DFT results

With DFT-PBEsol, we obtain for a (010)-oriented surface of TiTaSi2 (Pmc21) (10.0 Å film) a density of states at the Fermi level of 0.515 states/eV per atom. Calculations on a (111)-oriented surface of rhodium (Rh) (10.9 Å film) with DFT-PBEsol yield a density of states at the Fermi level of 1.580 states/eV per atom. With DFT (LDA), we obtain for CdI2-type platinum diselenide a density of states at the Fermi level of 0.272 states/eV per atom and a mean Fermi velocity of 4.124 10⁵ m/s. Calculations on a (010)-oriented surface of HfCaSi2 (Amm2) (10.0 Å film) with DFT (LDA) yield a density of states at the Fermi level of 0.570 states/eV per atom. With DFT-PBEsol, we obtain for the (010) surface of CaZrSi2 (Amm2) (10.2 Å film) a density of states at the Fermi level of 0.691 states/eV per atom. With revPBE, we obtain for a (111)-oriented slab of cobalt (Co) (about 10 Å thick, with Pt for the outermost Co) a density of states at the Fermi level of 0.830 states/eV per atom, a spin polarisation near the Fermi level of -63.08 % and a largest spin moment on one atom of 1.813 μB. With DFT (LDA), we obtain for the (110) surface of RuCuAl2 (P4/mmm) (6.4 Å film) (remark: doubtful) a density of states at the Fermi level of 0.398 states/eV per atom. With WC, we obtain for B27 titanium monosilicide a density of states at the Fermi level of 0.257 states/eV per atom. Calculations on a (11-20)-oriented surface of WC-type molybdenum mononitride (8.5 Å film) with DFT-PBEsol yield a density of states at the Fermi level of 0.707 states/eV per atom. With SCC-DFTB (tight binding), we obtain for a (100)-oriented surface of AgSi4 (Fmmm) (4.9 Å film) a density of states at the Fermi level of 0.564 states/eV per atom. Calculations on PtMn3 (P63/mmc) with DFT-PBE yield a density of states at the Fermi level of 0.481 states/eV per atom. Calculations on a (100)-oriented surface of beta-tin-type indium antimonide (14.9 Å film) with DFT-r2SCAN yield a density of states at the Fermi level of 0.457 states/eV per atom. With DFT-PBEsol, we obtain for a (010)-oriented surface of nickel monosilicide (NiSi) (Pmmn) (8.2 Å film) a density of states at the Fermi level of 0.263 states/eV per atom. Calculations on a (010)-oriented surface of Nb2Zr (Fmmm) (14.8 Å film) with r²SCAN+SOC yield a density of states at the Fermi level of 1.498 states/eV per atom. Calculations on an isolated sheet of VWS4 (Pmmn) (1 layer) with rev-vdW-DF2 yield a density of states at the Fermi level of 0.475 states/eV per atom. With DFT-r2SCAN, we obtain for a (110)-oriented surface of alpha-molybdenum disilicide (6.8 Å film) a density of states at the Fermi level of 0.495 states/eV per atom. Calculations on the (001) surface of CoPdSi2 (P21) (4.6 Å film) with DFT-PBEsol yield a density of states at the Fermi level of 0.370 states/eV per atom. With RPBE, we obtain for a (010)-oriented surface of titanium disilicide (TiSi2) (Immm) (11.9 Å film) a density of states at the Fermi level of 0.437 states/eV per atom. With DFT (LDA), we obtain for hafnium nitride (HfN) (P63/mmc) a density of states at the Fermi level of 0.269 states/eV per atom and a mean Fermi velocity of 4.907 10⁵ m/s. With DFT (LDA), we obtain for the (110) surface of AuCuAl4 (Cmme) (6.6 Å film) (remark: doubtful) a density of states at the Fermi level of 0.287 states/eV per atom. With DFT (LDA), we obtain for a (110)-oriented surface of ordered Ta0.5Nb0.5Se4 (P422) (12.5 Å film) (remark: doubtful) a density of states at the Fermi level of 0.243 states/eV per atom. Calculations on tantalum disilicide (TaSi2) (I4/mmm) with DFT-PBE yield a density of states at the Fermi level of 0.280 states/eV per atom and a mean Fermi velocity of 7.753 10⁵ m/s. Calculations on a (100)-oriented surface of NiCoB2 (Pmn21) (8.9 Å film) with r²SCAN+rVV10 yield a density of states at the Fermi level of 0.533 states/eV per atom. Calculations on MoTi (Cmmm) with PW91 yield a density of states at the Fermi level of 1.199 states/eV per atom and a mean Fermi velocity of 4.382 10⁵ m/s.